According to RPBE//rev-vdW-DF2, the Al(CH3)2F adsorbate on Mo(111) (remark: the same calculation in rev-vdW-DF2 missed its lab check on binding energies) has a ΔG of adsorption at 200 °C and a pressure of 10 Pa, harmonic adsorbate model of -0.54 eV, a ΔG of adsorption at 300 °C and a pressure of 10 Pa, harmonic adsorbate model of -0.25 eV and a ΔG of adsorption at 400 °C and a pressure of 10 Pa, harmonic adsorbate model of 0.04 eV.
At the optB88-vdW//rev-vdW-DF2 level, the cyclopentadiene/Ir(111) adsorption system (remark: the same calculation in rev-vdW-DF2 missed its lab check on binding energies) shows a ΔG of adsorption at 200 °C and a pressure of 10 Pa, harmonic adsorbate model of -0.91 eV, a ΔG of adsorption at 300 °C and a pressure of 10 Pa, harmonic adsorbate model of -0.62 eV and a ΔG of adsorption at 400 °C and a pressure of 10 Pa, harmonic adsorbate model of -0.33 eV.
According to r2SCAN+rVV10//rev-vdW-DF2, SiI3CH3/t-MoSi2(112) (Si-terminated) (remark: the same calculation in rev-vdW-DF2 missed its lab check on binding energies) has a ΔG of adsorption at 200 °C and a pressure of 10 Pa, harmonic adsorbate model of 0.56 eV, a ΔG of adsorption at 300 °C and a pressure of 10 Pa, harmonic adsorbate model of 0.83 eV and a ΔG of adsorption at 400 °C and a pressure of 10 Pa, harmonic adsorbate model of 1.09 eV.
At the r2SCAN+rVV10//rev-vdW-DF2 level, SiHCl3 adspecies on the Si termination of C54 TiSi2(111) (remark: the same calculation in rev-vdW-DF2 missed its lab check on binding energies; an adsorbed state has a lower form, perhaps behind a barrier; a pose with a barely broken bond is lower; some starts fell apart, so it may be short-lived) shows a ΔG of adsorption at 200 °C and a pressure of 10 Pa, harmonic adsorbate model of 0.82 eV, a ΔG of adsorption at 300 °C and a pressure of 10 Pa, harmonic adsorbate model of 1.05 eV and a ΔG of adsorption at 400 °C and a pressure of 10 Pa, harmonic adsorbate model of 1.28 eV.
According to rev-vdW-DF2, Ru(cymene)(tmm) adsorbed on Ru(0001) (cymene: p-cymene, tmm: trimethylenemethane) (remark: this method missed its lab check on binding energies) has a ΔG of adsorption at 200 °C and a pressure of 10 Pa, harmonic adsorbate model of -0.45 eV, a ΔG of adsorption at 300 °C and a pressure of 10 Pa, harmonic adsorbate model of -0.15 eV and a ΔG of adsorption at 400 °C and a pressure of 10 Pa, harmonic adsorbate model of 0.14 eV.
At the optB88-vdW//rev-vdW-DF2 level, Al(CH3CH(CH2)CH3)2(iPr-amd) adsorbed on Al-terminated θ-CuAl2(001) (iPr-amd: N,N'-diisopropylacetamidinate) (remark: the same calculation in rev-vdW-DF2 missed its lab check on binding energies) shows a ΔG of adsorption at 200 °C and a pressure of 10 Pa, harmonic adsorbate model of 0.15 eV, a ΔG of adsorption at 300 °C and a pressure of 10 Pa, harmonic adsorbate model of 0.45 eV and a ΔG of adsorption at 400 °C and a pressure of 10 Pa, harmonic adsorbate model of 0.75 eV.
According to RPBE//rev-vdW-DF2, adsorbed SiH3CH2CHCH2 on Ni/Si-terminated NiSi(111) (remark: the same calculation in rev-vdW-DF2 missed its lab check on binding energies; some starts fell apart, so it may be short-lived) has a ΔG of adsorption at 200 °C and a pressure of 10 Pa, harmonic adsorbate model of 0.69 eV, a ΔG of adsorption at 300 °C and a pressure of 10 Pa, harmonic adsorbate model of 0.98 eV and a ΔG of adsorption at 400 °C and a pressure of 10 Pa, harmonic adsorbate model of 1.27 eV.
At the r2SCAN+rVV10//rev-vdW-DF2 level, the CF4 adsorbate on Rh(211) (remark: the same calculation in rev-vdW-DF2 missed its lab check on binding energies; the slab's lower magnetic state isn't used) shows a ΔG of adsorption at 200 °C and a pressure of 10 Pa, harmonic adsorbate model of 0.77 eV, a ΔG of adsorption at 300 °C and a pressure of 10 Pa, harmonic adsorbate model of 0.97 eV and a ΔG of adsorption at 400 °C and a pressure of 10 Pa, harmonic adsorbate model of 1.17 eV.
At the optB88-vdW//rev-vdW-DF2 level, CH3C(CH2)OH adsorbed on Al-terminated RuAl(100) (remark: the same calculation in rev-vdW-DF2 missed its lab check on binding energies) shows a ΔG of adsorption at 200 °C and a pressure of 10 Pa, harmonic adsorbate model of -0.15 eV, a ΔG of adsorption at 300 °C and a pressure of 10 Pa, harmonic adsorbate model of 0.13 eV and a ΔG of adsorption at 400 °C and a pressure of 10 Pa, harmonic adsorbate model of 0.41 eV.
According to r2SCAN+rVV10//rev-vdW-DF2, adsorbed HCN on Co/Si-terminated CoSi(100) (remark: the same calculation in rev-vdW-DF2 missed its lab check on binding energies; the slab's lower magnetic state isn't used) has a ΔG of adsorption at 200 °C and a pressure of 10 Pa, harmonic adsorbate model of -0.27 eV, a ΔG of adsorption at 300 °C and a pressure of 10 Pa, harmonic adsorbate model of -0.02 eV and a ΔG of adsorption at 400 °C and a pressure of 10 Pa, harmonic adsorbate model of 0.22 eV.